Calculated properties

[PBEsol ΔSCF on r²SCAN+rVV10 geometries] amorphous Si3N4 surface with 4.3 NH2 and 4.3 NH groups per nm², N atom (bonded to 2 C and Zr; one of 3 alike) of intact adsorbed Zr(NMe2)4, coverage 0.86 per nm² (remark: not checked against measurements; one small patch, and a learned potential made the glass; the surface is metastable, as it has a lower form; partly dissociated, with a bond stretched by over 18%; a bond of the surface opens): core-level N 1s binding-energy shift (relative to N bonded to 2 C and Zr in gaseous Zr(NMe2)4) = -0.65 eV
[PBEsol ΔSCF on r²SCAN+rVV10 geometries] dried a-SiO2 slab with a free OH coverage of 1.4 nm⁻² and strained Si exposed at the surface, N atom (bonded to 2 C, and to Si of the surface) of intact adsorbed imidazole, coverage 0.69 per nm² (remark: not checked against measurements; one small patch, and a learned potential made the glass; the surface is metastable, as it has a lower form): core-level N 1s binding-energy shift (relative to N bonded to 2 C in gaseous imidazole) = 2.62 eV
[PBEsol ΔSCF on r²SCAN geometries] GaN, defect pair of a nitrogen-site vacancy and a gallium-site vacancy, charge -2, atom: N with 3 Ga at 1.85 to 1.86 Å, 2.1 Å from the defect (remark: such values missed their lab check): core-level N 1s binding-energy shift (relative to the perfect crystal) = -2.10 eV
[r²SCAN ΔSCF on r²SCAN+rVV10 geometries] silicon (100) surface (2×1) whose dimers each carry one hydrogen atom and one OH group, with all the groups on the same side of the row, N atom (in a molecule with no bond to the surface; bonded to 2 C and Si; accepting an H bond from O) of intact adsorbed SiMe3(NMe2), coverage 0.85 per nm² (remark: not checked against measurements): core-level N 1s binding-energy shift (relative to N bonded to 2 C and Si in gaseous SiMe3(NMe2)) = -0.14 eV, initial-state part of the N 1s shift (relative to N bonded to 2 C and Si in gaseous SiMe3(NMe2)) = 1.10 eV, final-state (screening) part of the N 1s shift (relative to N bonded to 2 C and Si in gaseous SiMe3(NMe2)) = -1.24 eV
[PBEsol ΔSCF on r²SCAN+rVV10 geometries] clean α-Al2O3(0001), N atom (bonded to 2 C and Zr, and to Al of the surface; one of 3 alike) of intact adsorbed Zr(NMe2)4, coverage 0.73 per nm² (remark: not checked against measurements): core-level N 1s binding-energy shift (relative to N bonded to 2 C and Zr in gaseous Zr(NMe2)4) = 0.80 eV
[RPBE ΔSCF on r²SCAN+rVV10 geometries] uncovered (0001) face of ruthenium, N atom (bonded to 2 C and Si, and to Ru of the surface) of intact adsorbed trimethyl(pyrrolidino)silane, coverage 0.99 per nm² (remark: not checked against measurements): core-level N 1s binding-energy shift (relative to N bonded to 2 C and Si in gaseous SiMe3(NC4H8), after adding the adsorbate-free surface's work function) = 0.63 eV
[PBEsol ΔSCF on r²SCAN+rVV10 geometries] clean monoclinic HfO2(-111) surface, N atom (bonded to 2 C and Hf; one of 2 alike) of intact adsorbed Hf(NEtMe)4, coverage 0.76 per nm² (remark: not checked against measurements): core-level N 1s binding-energy shift (relative to N bonded to 2 C and Hf in gaseous Hf(NEtMe)4) = -0.51 eV